Simulation summary

K4Na2SbBi in P-6m2, no. 187 by DFT (r2SCAN) -> formation energy -0.56 eV per atom
Ba2CuNi3P8 in P-4m2, no. 115 by SevenNet-l3i5 (machine-learned potential) -> formation energy -0.64 eV per atom
Ag3SbTe4 in C2/m, no. 12 by WC (remark: doubtful: it includes the strain energy of another functional's geometry) -> formation energy 0.01 eV per atom
Au6Ni5 in Immm, no. 71 by MACE-MPA-0 (machine-learned potential) -> formation energy 0.14 eV per atom
Sc3Pd2Ga4 in P-6, no. 174 by hybrid DFT (HSE06) -> formation energy -0.91 eV per atom
Zr2V2SiGe in I4mm, no. 107 by DFT (r2SCAN) -> formation energy -0.77 eV per atom
MnFe4Co2Pt in I4/mmm, no. 139 by DFT (r2SCAN) -> formation energy -0.14 eV per atom
Sr2SnCl8 in C2/m by DFT-PBEsol -> formation energy -1.81 eV per atom
NaTlIn2Cl4 in P2/m by DFT-PBEsol -> formation energy -1.05 eV per atom
Sc4ZrAu in P4/mmm by MS1 (remark: doubtful: it includes the strain energy of another functional's geometry) -> formation energy -0.28 eV per atom
InGa4As4Sb in Cm, no. 8 by SevenNet-l3i5 (machine-learned potential) -> formation energy -0.28 eV per atom
PtGe3SSe3 in Cm, no. 8 by PET-OMat-S (machine-learned potential) -> formation energy -0.21 eV per atom
Ca3Nb2O8 in R-3m by DFT (r2SCAN) -> formation energy -3.15 eV per atom
YGaCO in P63mc, no. 186 by RPA@r2SCAN -> formation energy -1.57 eV per atom
Zr2NbSb in P4/mmm, no. 123 by MS-B86bl -> formation energy -0.45 eV per atom
WNbPt2 in Cmmm, no. 65 by rSCAN -> formation energy -0.44 eV per atom